Computed values

Q: What does OFR2 give for the Si$_{As}$ defect in tetragonal As$_{2}$HgRa$_{2}$ in P4/mbm, no. 127 (1 out of 12)?
A: The density of states within about 0.4 eV of the Fermi level is 0.422 states/eV per atom.

Q: What does r2SCAN meta-GGA give for the V$_{Mg}^{0}$ defect (site 2 of 4) in monoclinic MgSe$_{2}$Zn in Cm, no. 8 (vs. pure elements, 32 atoms/cell)?
A: The defect formation energy is 5.36 eV.

Task: estimate the HISS result for cubic AlF$_{6}$Fr$_{2}$Tl in Fm$\bar{3}$m, no. 225.
Answer: calculated band gap 7.20 eV

Q: What does DFT-LDA give for the (0001) surface of SnGe in P63/mmc (21.2 Å film, hydrogen-capped)?
A: The density of states within about 0.2 eV of the Fermi level is 0.029 states/eV per atom.

Q: What does r2SCAN meta-GGA give for tetragonal Au$_{4}$Ca$_{5}$Pd in P4/mmm, no. 123 (remark: doubtful)?
A: The density of states within about 0.2 eV of the Fermi level is 0.584 states/eV per atom.

Task: estimate the HSE06 hybrid DFT result for a (11$\bar{2}$0) thin film of C$_{2}$TaW (roughly 7 angstroms thick).
Answer: work function 4.38 eV

Q: What does HSE12s+SOC give for tetragonal Cs$_{2}$SnTe$_{4}$Zn (100) in I$\bar{4}$2m, no. 121 (9.0 Å thick layer)?
A: The calculated smallest direct gap is 1.973 eV.

Q: What does HSE06 hybrid DFT give for monoclinic Cl$_{2}$HNa in C2/m, no. 12?
A: The calculated band gap is 6.69 eV.

Task: estimate the MS0 result for the (100) surface of BeZn2Te3 in Imm2 (8.4 Å film) (remark: doubtful: it includes the strain energy of another functional's geometry).
Answer: surface energy 0.33 J/m2

Q: What does HSE06 hybrid DFT give for the V$_{As}^{0}$ defect (site 5 of 5) in triclinic AlAs$_{5}$In$_{6}$Sb$_{2}$ in P1, no. 1 (28-atom supercell)?
A: The calculated widest gap near the Fermi level is 0.266 eV and the calculated gap between filled and empty levels is 0.000 eV.

Task: estimate the DFT-LDA result for monoclinic AsRuSe (001) in P2$_{1}$, no. 4 (8.5 Å thick layer) (remark: doubtful: it includes the strain energy of another functional's geometry).
Answer: surface energy 1.24 J/m2

Task: estimate the r2SCAN meta-GGA result for tetragonal Ag$_{2}$BGaO$_{4}$ (100) in I$\bar{4}$, no. 82 (12.1 Å thick layer).
Answer: ionization energy 5.66 eV

Q: What does r2SCAN meta-GGA give for orthorhombic Lu$_{2}$O$_{5}$Zr (001) in Cmcm, no. 63 (10.7 Å thick layer)?
A: The surface energy is 1.51 J/m2.

Task: estimate the DFT-LDA result for the Rb$_{Sr}$ defect (6-fold site) in rhombohedral Sr$_{3}$V$_{2}$O$_{8}$ (strontium orthovanadate) in R$\bar{3}$m, no. 166 (1 out of 12) (remark: doubtful: it includes the strain energy of another functional's geometry).
Answer: substitution energy 5.49 eV

Q: What does r2SCAN meta-GGA give for Cd incorporated on the Tl sublattice (site 1 of 2) in RbLaTl2I6 in R3 (1 in 6)?
A: The lattice constant a is 8.654 Å, the lattice constant c is 23.14 Å, the mean distance from the doped site to its 6 nearest neighbours is 3.316 Å and the change in volume per atom is -1.794 %.

Q: What does HSE06 hybrid DFT give for cubic Cu$_{2}$GaTi (110) in Fm$\bar{3}$m, no. 225 (4.2 Å thick layer)?
A: The work function is 4.18 eV.

Q: What does DFT-LDA give for monoclinic SSe$_{2}$Ti in P2$_{1}$/m, no. 11?
A: The calculated band gap is 0.00 eV.

Q: What does MS-PBEl give for the Ge$_{Te}^{0}$ defect in cubic GePdTe in P2$_{1}$3, no. 198 (vs. pure elements, 24 atoms/cell) (remark: doubtful: it includes the strain energy of another functional's geometry)?
A: The defect formation energy is 0.95 eV.

Q: What does HSE06+D3(BJ) give for a neutral Br vacancy (site 2 of 2) in TiBr2 in C2/m (36-atom cell, Ti-rich) (remark: doubtful: it includes the strain energy of another functional's geometry)?
A: The defect formation energy is -0.37 eV.

Task: estimate the PET-OMat-S (machine-learned potential) result for FeCo3N4 in P-43m.
Answer: elastic Debye temperature 399.7 K

Task: estimate the r2SCAN meta-GGA result for the V$_{Zn}^{0}$ defect in tetragonal Ni$_{3}$Zn in I4/mmm, no. 139 (32-atom supercell).
Answer: density of states within about 0.4 eV of the Fermi level 0.839 states/eV per atom, spin polarisation near the Fermi level -54.95 %, net spin moment of the cell 10.86 μB and largest spin moment on one atom 0.599 μB

Task: estimate the BEEF-vdW result for orthorhombic Pd$_{6}$Pt$_{2}$V in Fmmm, no. 69.
Answer: density of states within about 0.4 eV of the Fermi level 1.089 states/eV per atom

Task: estimate the MS-B86bl result for a neutral Mg-on-Sr antisite (site 1 of 2) in Sr3Mg3Ga8 in C2/m (28-atom cell, from the pure elements) (remark: doubtful: it includes the strain energy of another functional's geometry).
Answer: defect formation energy 1.73 eV

Q: What does rVV10 give for FeWO4Cl in P4/nmm (remark: not the ground state; doubtful)?
A: The hole mass (harmonic mean over directions) is 2.830 m_e.

Q: What does MVS give for tetragonal AgGeMg$_{2}$Te$_{4}$ in I$\bar{4}$2m, no. 121?
A: The density of states within about 0.4 eV of the Fermi level is 0.307 states/eV per atom.

Task: estimate the r2SCAN meta-GGA result for tetragonal Au$_{3}$Y$_{4}$Zn (110) in P4/mmm, no. 123 (5.0 Å thick layer).
Answer: mean distance to the nearest neighbour 2.896 Å, distance between the film's outermost nuclei 2.573 Å and shortest distance between two atoms 2.864 Å

Task: estimate the r2SCAN meta-GGA result for the P$_{Te}$ defect (site 2 of 3) in monoclinic Sc$_{3}$SiTe$_{2}$ in C2/m, no. 12 (1 out of 12).
Answer: substitution energy -0.15 eV

Task: estimate the GGA-PBEsol result for LiCNS in Pnma.
Answer: calculated widest gap near the Fermi level 3.358 eV and calculated gap between filled and empty levels 3.358 eV

Task: estimate the M05-2X result for rhombohedral FeLa$_{2}$LiO$_{6}$ in R$\bar{3}$, no. 148 (remark: not the ground state).
Answer: calculated widest gap near the Fermi level 4.250 eV, calculated gap between filled and empty levels 4.250 eV and largest spin moment on one atom 3.279 μB

Task: estimate the GGA-PBEsol result for orthorhombic GaNO$_{2}$Zn$_{2}$ (100) in Cmc2$_{1}$, no. 36 (14.4 Å thick layer).
Answer: ionization energy 5.73 eV

Q: What does rVV10 give for the Ge$_{Te}$ defect in rhombohedral Sb$_{2}$Se$_{2}$Te in R3m, no. 160 (1 out of 7)?
A: The substitution energy is 1.31 eV.

Q: What does PET-OMat-S (machine-learned potential) give for monoclinic Hg$_{2}$S$_{3}$Te$_{2}$Zn$_{3}$ in Cm, no. 8?
A: The shear modulus (Hill average) is 20.63 GPa, the Young's modulus (Hill average) is 54.22 GPa, the highest zone-centre vibration of the computed cell is 286.4 cm⁻¹, the Poisson's ratio (Hill average) is 0.314, the longitudinal speed of sound in a polycrystal is 3.559 km/s and the transverse speed of sound in a polycrystal is 1.853 km/s.